DFT results

Formula	System	Functional	Remark	Result
Si diffusion along the coincidence interface of Rh(111) with Si-terminated 3C-SiC(111)	4:3 heterointerface supercell, azimuthal angle 30°, misfit strain of 0.7% and 0.7% accommodated in SiC	r2SCAN	this method missed its lab check; an idealized interface	migration energy of the Si–vacancy pair on Rh sites along [1̄01] 0.99 eV; migration energy of the Si–vacancy pair on Rh sites along [12̄1] 0.99 eV; silicon interstitial or interstitialcy migration barrier in the [1̄01] direction 1.14 eV; silicon interstitial or interstitialcy migration barrier in the [12̄1] direction 1.14 eV
GB diffusion of Si in fcc Rh, Σ9 (114)[11̄0] symmetric tilt boundary	-	PBEsol	the same calculation in r2SCAN missed its lab check	migration energy of the Si–vacancy pair on Rh sites along [11̄0] 1.21 eV; migration energy of the Si–vacancy pair on Rh sites along [221̄] 1.33 eV; silicon interstitial or interstitialcy migration barrier in the [11̄0] direction 0.50 eV; silicon interstitial or interstitialcy migration barrier in the [221̄] direction 2.12 eV